intermetallic RuLiZn2 (#225) by HSE06 -> calculated band gap 0.0 eV